Pt5SnSb (space group P4/mmm, tetragonal) / PET-OMat-S (machine-learned potential) (remark: without LO-TO splitting) / top zone-centre optical mode: 193 cm-1